DFT results

Task: estimate the DFT-LDA result for a 2D sheet of GeSSe (bilayer, parallel stacking, S over Se).
Answer: interlayer binding energy E_b of the two sheets 0.090 J/m2